Calculations on K4SeS [R-3m, No. 166] with r²SCAN+rVV10 yield an E_f of -1.28 eV/atom.
Calculations on Ti6Rh5Pt [Immm] with DFT (r2SCAN) yield an E_f of -0.82 eV/atom.
Calculations on silver orthosilicate [P42/n, No. 86] with DFT (r2SCAN) yield an E_f of -1.11 eV/atom.
With r²SCAN+U, we obtain for calcium gallium molybdenum oxide (Ca2GaMoO6) [P21/c, No. 14] an E_f of -2.66 eV/atom.
Calculations on scandium iron germanide (Sc6Fe2Ge) [Immm, No. 71] with DFT (r2SCAN) yield an E_f of -0.23 eV/atom.
Calculations on Ba7B4Se13 [C2/c] with r²SCAN+rVV10 yield an E_f of -1.54 eV/atom.
Calculations on Sr5Fe4MoO15 [C2/m] with r²SCAN+U yield an E_f of -2.40 eV/atom.
Calculations on the Zr-Co-Pt compound Zr2Co3Pt3 [Pmmm, No. 47] with DFT (r2SCAN) yield an E_f of -0.64 eV/atom.
With DFT (r2SCAN), we obtain for barium gadolinium iridium oxide (Ba3GdIrO6) [R-3c, No. 167] an E_f of -2.67 eV/atom.
Calculations on alpha-ThNi2P2 with DFT (r2SCAN) yield an E_f of -1.12 eV/atom.
Calculations on Cs2ZnSiTe4 [Fddd, No. 70] with r²SCAN+rVV10 yield an E_f of -0.76 eV/atom.
With DFT (r2SCAN), we obtain for SrNbSi2O7 [C2, No. 5] an E_f of -3.02 eV/atom.